| crystal | space group | system | theory | remark | result |
|---|---|---|---|---|---|
| bismuth oxyselenide | C2/c | (100) surface, 12.4 Å thick | HSE | - | mean nearest-neighbour distance 2.281 Å; distance between the top and bottom atomic planes of the slab 10.66 Å; min. internuclear distance 2.093 Å |
| intermetallic LaZn₅Ga₂ | Immm | - | HSE12s | - | computed VBM–CBM gap 0.00 eV |
| intermetallic CaZrIr₂Al | I4̄m2 | (100) surface, 8.4 Å thick | HSE | - | vacuum work function 3.50 eV |
| thortveitite-type indium pyrosilicate | - | molybdenum atom occupying an indium lattice site (MoIn), 1-in-6 replacement | HSE | doubtful: two programs disagree under PBEsol | maximum site-projected spin moment 1.984 μ_B |
| ruthenium nickel silicide RuNiSi | Pnma | - | optB86b-vdW | - | density of electronic states g(E) within roughly 0.4 eV on either side of the Fermi level 0.821 states/eV per atom |
| U₂SiGeO₈ | I4̄ | - | r²SCAN | doubtful: it includes the strain energy of another functional's geometry | mixing enthalpy with respect to I41/a UGeO₄ and I41/a USiO₄ 6.397 meV/atom |
| lutetium palladium silicide LuPd₂Si₂ | I4/mmm | neutral vacant palladium site (VPd), supercell of 25 atoms | GGA-PBEsol | - | density of electronic states g(E) within roughly 0.4 eV on either side of the Fermi level 0.471 states/eV per atom |
| strontium tantalum oxide Sr₃Ta₂O₈ | R3̄m | - | evGW0@r2SCAN | - | computed VBM–CBM gap 6.07 eV |